Computed values

GeS(100) [Pnma] on an AlO2H(100) [Pnma] substrate by r2SCAN+rVV10 with HSE06 band edges => valence offset (film less substrate) 2.56 eV, conduction offset (film less substrate) -3.60 eV
Ca2SnO4(101) [Pbam] on a GdVO4(110) [I4_1/amd] substrate by r2SCAN+rVV10 with HSE06 band edges (remark: 4f levels left out) => valence offset (film less substrate) 0.462 eV, conduction offset (film less substrate) 0.477 eV
Fm-3m Mg2Sn(110) on Fm-3m RbBr(110) by r2SCAN+rVV10 with HSE06 band edges => valence offset (film less substrate) 4.56 eV, conduction offset (film less substrate) -0.761 eV
Ba2PbO4(001) [I4/mmm] on a KHgF3(100) [Pm-3m] substrate, fit 2 by r2SCAN+rVV10 with HSE06 band edges => valence offset (film less substrate) 1.20 eV, conduction offset (film less substrate) 1.44 eV
Ba2ZnSb2(110) [Ibam] on an YOF(01-12) [R-3m] substrate by r2SCAN+rVV10 with HSE06 band edges => valence offset (film less substrate) 5.24 eV, conduction offset (film less substrate) -0.805 eV
MgIn2S4(100) [Fd-3m] on a K2HgO2(001) [I4/mmm] substrate by r2SCAN+rVV10 with HSE06 band edges => valence offset (film less substrate) -1.91 eV, conduction offset (film less substrate) -2.47 eV
La2O2Se(0001) [P-3m1] on a MoTe2(0001) [P6_3/mmc] substrate by r2SCAN+rVV10 with HSE06 band edges => valence offset (film less substrate) 0.200 eV, conduction offset (film less substrate) 2.25 eV
LaGaO3(001) [Pnma] on a ZnS(110) [F-43m] substrate by r2SCAN+rVV10 with HSE06 band edges => valence offset (film less substrate) -1.81 eV, conduction offset (film less substrate) 0.287 eV
SrF2(110) [Fm-3m] on a CuInS2(101) [I-42d] substrate, fit 2 by r2SCAN+rVV10 with HSE06 band edges => valence offset (film less substrate) -3.75 eV, conduction offset (film less substrate) 4.13 eV
ZrSe2(0001) [P-3m1] on a GeSe(100) [Pnma] substrate by r2SCAN+rVV10 with HSE06 band edges => valence offset (film less substrate) -0.674 eV, conduction offset (film less substrate) -1.16 eV
CoF2(100) [P4_2/mnm] on a CaMg2Bi2(0001) [P-3m1] substrate by r2SCAN+rVV10 with HSE06 band edges => valence offset (film less substrate) -3.63 eV, conduction offset (film less substrate) 0.768 eV
TiO2(110) [P4_2/mnm] on a BP(110) [F-43m] substrate by r2SCAN+rVV10 with HSE06 band edges => valence offset (film less substrate) -1.93 eV, conduction offset (film less substrate) -0.508 eV
SrZrO3(110) [Pm-3m] on a GaSb(110) [F-43m] substrate by r2SCAN+rVV10 with HSE06 band edges => valence offset (film less substrate) -4.08 eV, conduction offset (film less substrate) 0.157 eV
Fm-3m CaO(100) on P63/mmc WSe2(0001) by r2SCAN+rVV10 with HSE06 band edges => valence offset (film less substrate) -0.253 eV, conduction offset (film less substrate) 3.64 eV
SrZrO3(010) [Pnma] on a Ge(100) [Fd-3m] substrate by r2SCAN+rVV10 with HSE06 band edges => valence offset (film less substrate) -3.36 eV, conduction offset (film less substrate) 1.27 eV
P63/mmc Al5C3N(0001) on Pca21 Bi2MoO6(110) by r2SCAN+rVV10 with HSE06 band edges => valence offset (film less substrate) 1.99 eV, conduction offset (film less substrate) 1.24 eV
Fm-3m Ar(111) on C2/c LuNbO4(110), fit 3 by r2SCAN+rVV10 with HSE06 band edges => valence offset (film less substrate) -4.76 eV, conduction offset (film less substrate) 0.453 eV
Sr2Nb2O7(010) [Cmc2_1] on a SrTiO3(100) [Pm-3m] substrate, fit 2 by r2SCAN+rVV10 with HSE06 band edges => valence offset (film less substrate) -0.902 eV, conduction offset (film less substrate) -0.186 eV
LiNbO3(11-20) [R3c] on a CaCl2(100) [Pnnm] substrate by r2SCAN+rVV10 with HSE06 band edges => valence offset (film less substrate) -0.897 eV, conduction offset (film less substrate) -2.91 eV
CdZnTe2(100) [P-4m2] [zincblende (110)] on a Cu3VS4(110) [P-43m] substrate by r2SCAN+rVV10 with HSE06 band edges => valence offset (film less substrate) 0.332 eV, conduction offset (film less substrate) -0.141 eV
BaWO4(112) [I4_1/a] on a Si(100) [Fd-3m] substrate, fit 3 by r2SCAN+rVV10 with HSE06 band edges => valence offset (film less substrate) -4.78 eV, conduction offset (film less substrate) 0.321 eV
Sr2TiO4(001) [I4/mmm] on a PbSe(100) [Fm-3m] substrate by r2SCAN+rVV10 with HSE06 band edges => valence offset (film less substrate) -1.65 eV, conduction offset (film less substrate) 1.57 eV
Xe(111) [Fm-3m] on a CaMg2As2(0001) [P-3m1] substrate by r2SCAN+rVV10 with HSE06 band edges => valence offset (film less substrate) -4.88 eV, conduction offset (film less substrate) 0.251 eV
Fm-3m PrN(100) on Fm-3m MgO(100) by r2SCAN+rVV10 with HSE06 band edges (remark: 4f levels left out) => valence offset (film less substrate) 2.70 eV, conduction offset (film less substrate) -3.57 eV